{"formula": "ordered Hf0.5Zr0.5Se0.5Te1.5", "sg": "Cm, monoclinic", "case": "arsenic substitutional on tellurium (site 2 of 3), 1/18 substitution", "xc": "rVV10", "density of electronic states g(E) within roughly 0.4 eV on either side of the Fermi level [states/eV per atom]": 0.237}
{"formula": "Ru3CoNi2Al6 intermetallic", "sg": "I4/mmm, tetragonal", "case": "neutral aluminum monovacancy (14-fold site), periodic cell with 24 atoms", "xc": "r2SCAN", "density of electronic states g(E) within roughly 0.4 eV on either side of the Fermi level [states/eV per atom]": 0.415}
{"formula": "Pt3Cu2 intermetallic", "sg": "R-3m, rhombohedral", "case": "neutral platinum-on-copper antisite, periodic cell with 35 atoms", "xc": "r2SCAN", "density of electronic states g(E) within roughly 0.4 eV on either side of the Fermi level [states/eV per atom]": 0.788}
{"formula": "Sc3Sb2Te", "sg": "P6_3/mmc, hexagonal", "case": "neutral tellurium monovacancy, periodic cell with 48 atoms", "xc": "LDA", "density of electronic states g(E) within roughly 0.4 eV on either side of the Fermi level [states/eV per atom]": 0.466}
{"formula": "InSnSb (indium tin antimonide)", "sg": "R3m, rhombohedral", "xc": "HSE06", "density of electronic states g(E) within roughly 0.4 eV on either side of the Fermi level [states/eV per atom]": 0.363}
{"formula": "ZrV4W intermetallic", "sg": "F-43m, cubic", "xc": "revTPSS", "density of electronic states g(E) within roughly 0.4 eV on either side of the Fermi level [states/eV per atom]": 1.315}
{"formula": "RhPt2Cu8 intermetallic", "sg": "C2/m, monoclinic", "xc": "vdW-DF-C09", "density of electronic states g(E) within roughly 0.4 eV on either side of the Fermi level [states/eV per atom]": 0.559}
{"formula": "Zr2TaSi2 (zirconium tantalum silicide)", "sg": "P4/mbm, tetragonal", "xc": "r²SCAN+SOC", "remark": "doubtful: the average over energy may be far from the value at the Fermi level itself, and can even change the other way", "density of electronic states g(E) within roughly 0.4 eV on either side of the Fermi level [states/eV per atom]": 0.447}
{"formula": "Pd18Tl2In25", "sg": "R3m", "case": "far pair", "xc": "r2SCAN", "density of electronic states g(E) within roughly 0.4 eV on either side of the Fermi level [states/eV per atom]": 0.260, "E_int of the pair (< 0 for attraction) [eV]": 0.008}
{"formula": "PuOsB4 (plutonium osmium boride)", "sg": "Cmmm, orthorhombic", "xc": "AM05", "remark": "not the ground state", "density of electronic states g(E) within roughly 0.4 eV on either side of the Fermi level [states/eV per atom]": 0.879, "electron spin polarization in an energy window around EF [%]": 71.37, "max. atomic spin moment ms [Bohr magnetons]": 4.468}
{"formula": "InBi4Te7 (indium bismuth telluride)", "sg": "P-3m1, trigonal", "case": "neutral tellurium monovacancy (site 3 of 4), periodic cell with 36 atoms", "xc": "HISS", "density of electronic states g(E) within roughly 0.4 eV on either side of the Fermi level [states/eV per atom]": 0.237}
{"formula": "MnPdNiAu", "sg": "I-4m2", "case": "Zn substituting for Ni, 1 in 8", "xc": "r2SCAN", "remark": "doubtful", "density of electronic states g(E) within roughly 0.4 eV on either side of the Fermi level [states/eV per atom]": 0.586, "electron spin polarization in an energy window around EF [%]": -5.99, "M_tot per cell [Bohr magnetons]": 0.423, "max. atomic spin moment ms [Bohr magnetons]": 4.178}
{"formula": "Sc2SbTe", "sg": "R-3m, rhombohedral", "case": "neutral scandium monovacancy, periodic cell with 28 atoms", "xc": "r2SCAN", "density of electronic states g(E) within roughly 0.4 eV on either side of the Fermi level [states/eV per atom]": 0.412}
{"formula": "Mg3Pd12Ga intermetallic", "sg": "P4/mmm, tetragonal", "xc": "MS-PBEl", "density of electronic states g(E) within roughly 0.4 eV on either side of the Fermi level [states/eV per atom]": 0.800}
{"formula": "SrMgAu5 intermetallic", "sg": "I-4m2, tetragonal", "xc": "PBEsol", "density of electronic states g(E) within roughly 0.4 eV on either side of the Fermi level [states/eV per atom]": 0.342}
{"formula": "VMo3S3Te5", "sg": "P1, triclinic", "case": "neutral sulfur self-interstitial, periodic cell with 24 atoms", "xc": "rMS-RPBEl", "remark": "doubtful: the cells may differ in a second way, such as a distortion that only some of them made, so their differences needn't come from the stated change", "density of electronic states g(E) within roughly 0.4 eV on either side of the Fermi level [states/eV per atom]": 0.315}
{"formula": "YNi4Al intermetallic", "sg": "Cmmm, orthorhombic", "xc": "SOGGA", "density of electronic states g(E) within roughly 0.4 eV on either side of the Fermi level [states/eV per atom]": 0.686}
{"formula": "MgYAu2 intermetallic", "sg": "Fm-3m, cubic", "case": "nickel substitutional on gold, 1/16 substitution", "xc": "HSE12s", "density of electronic states g(E) within roughly 0.4 eV on either side of the Fermi level [states/eV per atom]": 0.484}
{"formula": "Sc3In2Al intermetallic", "sg": "P4/mmm, tetragonal", "case": "neutral scandium-on-indium antisite, periodic cell with 24 atoms", "xc": "PBEsol", "density of electronic states g(E) within roughly 0.4 eV on either side of the Fermi level [states/eV per atom]": 0.875}
{"formula": "Ag2Zn3Al2", "sg": "C2/m", "xc": "HISS", "density of electronic states g(E) within roughly 0.4 eV on either side of the Fermi level [states/eV per atom]": 0.253}
{"formula": "BaAuCu intermetallic", "sg": "P-6m2, hexagonal", "case": "neutral gold monovacancy, periodic cell with 24 atoms", "xc": "HSE06", "remark": "doubtful", "density of electronic states g(E) within roughly 0.4 eV on either side of the Fermi level [states/eV per atom]": 0.368}
{"formula": "Zr10FeSb5", "sg": "C2", "case": "Hf substituting for Zr (6-fold site), 1 in 20", "xc": "HSE12s", "density of electronic states g(E) within roughly 0.4 eV on either side of the Fermi level [states/eV per atom]": 0.540, "max. atomic spin moment ms [Bohr magnetons]": 3.462}
{"formula": "Co7Cu intermetallic", "sg": "R-3m, rhombohedral", "xc": "OFR2", "density of electronic states g(E) within roughly 0.4 eV on either side of the Fermi level [states/eV per atom]": 0.968, "electron spin polarization in an energy window around EF [%]": -68.79, "max. atomic spin moment ms [Bohr magnetons]": 1.739}
{"formula": "Heusler TiCo2Al", "sg": "Fm-3m", "case": "Rh substituting for Co, 1 in 16", "xc": "PBEsol", "density of electronic states g(E) within roughly 0.4 eV on either side of the Fermi level [states/eV per atom]": 0.570, "electron spin polarization in an energy window around EF [%]": 37.98, "M_tot per cell [Bohr magnetons]": 7.744, "max. atomic spin moment ms [Bohr magnetons]": 0.626}
{"formula": "Au7CdAg2 intermetallic", "sg": "C2/m, monoclinic", "xc": "N12", "density of electronic states g(E) within roughly 0.4 eV on either side of the Fermi level [states/eV per atom]": 0.262, "energy of mixing ΔE_mix (reference states: Au7Ag3 and Au7Cd3, both in space group C2/m) [meV/atom]": -7.387}
{"formula": "Ti4GeN2", "sg": "Cmcm", "case": "Sn substituting for Ti (14-fold site), 1 in 24", "xc": "r²SCAN+SOC", "density of electronic states g(E) within roughly 0.4 eV on either side of the Fermi level [states/eV per atom]": 0.496}
{"formula": "LaZnAl", "sg": "P4/nmm", "xc": "PBEsol", "density of electronic states g(E) within roughly 0.4 eV on either side of the Fermi level [states/eV per atom]": 0.849}
{"formula": "Mg6LaIn2 intermetallic", "sg": "P4/mmm, tetragonal", "case": "neutral lanthanum monovacancy, periodic cell with 36 atoms", "xc": "HSE06", "density of electronic states g(E) within roughly 0.4 eV on either side of the Fermi level [states/eV per atom]": 0.339}
{"formula": "Cu10Sn3 intermetallic", "sg": "P6_3/m, hexagonal", "case": "nickel substitutional on copper (site 1 of 4), 1/20 substitution", "xc": "PBEsol", "remark": "doubtful", "density of electronic states g(E) within roughly 0.4 eV on either side of the Fermi level [states/eV per atom]": 0.257}
{"formula": "Ni4CuIn intermetallic", "sg": "F-43m, cubic", "case": "silver substitutional on nickel, 1/16 substitution", "xc": "HSE06", "remark": "not the ground state; doubtful", "density of electronic states g(E) within roughly 0.4 eV on either side of the Fermi level [states/eV per atom]": 0.622}
{"formula": "Pt3SeS3Te2", "sg": "P3m1, trigonal", "case": "neutral lithium at an interstitial site, periodic cell with 36 atoms", "xc": "r²SCAN+D3(BJ)", "density of electronic states g(E) within roughly 0.4 eV on either side of the Fermi level [states/eV per atom]": 0.300}
{"formula": "Y4CSeS2", "sg": "P2/m, monoclinic", "xc": "PBEsol", "density of electronic states g(E) within roughly 0.4 eV on either side of the Fermi level [states/eV per atom]": 0.279}